DFT results

Within r²SCAN shifted to the HSE06 gap, Ca₂Te₂O₇ in Cm, monoclinic is found to have a refractive index at 589 nm (at 22° from c) of 1.90, a refractive index at 589 nm (along b) of 1.92 and a refractive index at 589 nm (at 22° from a) of 2.05.
Within r²SCAN+U shifted to the HSE06 gap, FeBiSr₂O₆ in I4/m, tetragonal is found to have a refractive index at 589 nm (across c) of 2.46 and a refractive index at 589 nm (along c) of 2.57.
Within r²SCAN+rVV10 shifted to the HSE06 gap, Ra₂TeF₂ in I4/mmm, tetragonal is found to have a refractive index at 589 nm (across c) of 2.18 and a refractive index at 589 nm (along c) of 2.09.
Within r²SCAN+U shifted to the HSE06 gap, Ni₃NaO₆ in C2/m, monoclinic is found to have a refractive index at 589 nm (nearly perpendicular to the ab plane) of 2.17, a refractive index at 589 nm (along b) of 2.88 and a refractive index at 589 nm (at 5° from a) of 2.88.
CsCdNpS3 in Cmcm was studied in r²SCAN+rVV10 shifted to the HSE06 gap, where its refractive index at 589 nm (along a) equals 2.43, its refractive index at 589 nm (along b) equals 2.17 and its refractive index at 589 nm (along c) equals 2.41.
NaSc(SO4)2 in C2/m was studied in r²SCAN shifted to the HSE06 gap, where its refractive index at 589 nm (along b) equals 1.62, its refractive index at 589 nm (at 39° from a) equals 1.62 and its refractive index at 589 nm (at 39° from c) equals 1.63. When NaSc(SO4)2 (β) is measured, the refractive index is 1.569 (single crystal, at 589 nm, greatest principal value).
RuOF2 in Pca21 was studied in r²SCAN+rVV10 shifted to the HSE06 gap, where its refractive index at 589 nm (along a) equals 3.14, its refractive index at 589 nm (along b) equals 3.07 and its refractive index at 589 nm (along c) equals 3.34.
Within r²SCAN+rVV10 shifted to the HSE06 gap, NpCu₂Ra₂Se₅ in C2/m, monoclinic is found to have a refractive index at 589 nm (at 14° from c) of 2.31, a refractive index at 589 nm (at 40° from a) of 2.82 and a refractive index at 589 nm (along b) of 2.97.